monoclinic ZrO2 [P21/c], Ag on Zr's site, net spin 0 μB at charge +1 and 1 μB at charge 0 / HISS (remark: the same atoms are lower as another defect; the spin is unsure; one charge is never the lowest (negative U); the host also self-traps holes; such values missed their lab check) / vertical photoionization energy (hole release from charge +1): 3.51 eV
wurtzite ZnO [P63mc], Ga on Zn's site next to a vacancy of O, net spin 0 μB at charge +3 and 1 μB at charge +2, in a metastable form at charge +3 / DD-r2SCAN (remark: one charge is never the lowest (negative U); the pair isn't bound at some charges; such values missed their lab check) / vertical photoionization energy (electron release from charge +2): 3.12 eV / vertical emission energy if radiative (hole capture at charge +2): 0.23 eV
HfZrO$_{4}$ [No. 7], La dopant on a Hf site ($\mathrm{La_{Hf}}$), net magnetization 3 μB (q = +2), 2 μB (q = +1) / hybrid DFT (HSE06) (remark: the same atoms are lower as another defect; the spin is unsure; the host also self-traps holes; such energies were too low in their lab check) / vertical photoionization energy (hole release from charge +2): 1.67 eV
monoclinic HfO$_{2}$, Sc-Cu pair ($\mathrm{Sc_{Hf}}$–$\mathrm{Cu_{i}}$), net magnetization 1 μB (q = -1), 0 μB (q = -2) / DFT (r2SCAN) (remark: one charge is never the lowest (negative U); such energies were too low in their lab check) / vertical photoionization energy (electron release from charge -2): 1.46 eV
AlAs, O dopant on an As site ($\mathrm{O_{As}}$), net magnetization 1 μB (q = 0), 0 μB (q = -1) / DFT (r2SCAN) (remark: such energies were too low in their lab check) / vertical photoionization energy (electron release from charge -1): 1.40 eV / vertical emission energy if radiative (hole capture at charge -1): 0.41 eV
β-Ga$_{2}$O$_{3}$ [No. 12], H-O pair ($\mathrm{H_{i}}$–$\mathrm{O_{i}}$), spin-polarized, total moment 1 μB at charge state 0 and 0 μB at charge state -1, not the lowest-energy structure but a metastable one at charge state -1 / hybrid DFT (HSE06) (remark: one charge is never the lowest (negative U); such energies were too low in their lab check) / vertical photoionization energy (electron release from charge -1): 3.47 eV
rutile TiO2 [P42/mnm], Rh on Ti's site, net spin 3 μB at charge +2 and 2 μB at charge +1 / DD-r2SCAN (remark: depends on the cell's size; the host also self-traps holes; such values missed their lab check) / vertical photoionization energy (hole release from charge +2): 1.33 eV
3C-SiC [No. 216], vanadium dopant on a Si site, net magnetization 1 μB (q = 0), 2 μB (q = -1) / hybrid DFT (HSE06) (remark: such energies were too low in their lab check) / vertical photoionization energy (electron release from charge -1): 0.53 eV / vertical emission energy if radiative (hole capture at charge -1): 1.70 eV
hexagonal La2O3 [P-3m1], C on La's site, net spin 3 μB at charge +4 and 2 μB at charge +3, in a metastable form at charge +3 / DD-r2SCAN (remark: it has rearranged away from the named sites; the same atoms are lower as another defect; the spin is unsure; the host also self-traps holes; such values missed their lab check) / vertical photoionization energy (hole release from charge +4): 2.07 eV
alpha-Al$_{2}$O$_{3}$ [No. 167], Ta dopant on an Al site ($\mathrm{Ta_{Al}}$), spin-polarized, total moment 1 μB at charge state -3 and 0 μB at charge state -4, not the lowest-energy structure but a metastable one at charge state -4 / HISS (remark: one charge is never the lowest (negative U); such values missed their lab check) / vertical photoionization energy (electron release from charge -4): 1.84 eV / vertical emission energy if radiative (hole capture at charge -4): 7.61 eV
bixbyite In$_{2}$O$_{3}$ [No. 206], Cd dopant on an In site ($\mathrm{Cd_{In}}$), In site, CN = 6 (O), d$_{avg}$ = 2.19 Å, M = 2 μB (q = +1), 1 μB (q = 0) / hybrid DFT (HSE06) (remark: the same atoms are lower as another defect; the host also self-traps holes; such energies were too low in their lab check) / vertical photoionization energy (hole release from charge +1): 1.16 eV
β-Si3N4 [P63/m], Ge on Si's site next to Hf on Si's site, net spin 1 μB at charge -1 and 0 μB at charge -2, in a metastable form at charge -2 / DFT (r2SCAN) (remark: one charge is never the lowest (negative U); such energies were too low in their lab check) / vertical photoionization energy (electron release from charge -2): 2.07 eV / vertical emission energy if radiative (hole capture at charge -2): 2.92 eV
GaAs, Be-vacancy pair ($\mathrm{Be_{Ga}}$–$\mathrm{V_{As}}$), spin-polarized, total moment 0 μB at charge state 0 and 1 μB at charge state -1, not the lowest-energy structure but a metastable one at charge state 0 / hybrid DFT (HSE06) (remark: one charge is never the lowest (negative U); such energies were too low in their lab check) / vertical photoionization energy (electron release from charge -1): 0.62 eV / vertical emission energy if radiative (hole capture at charge -1): 0.72 eV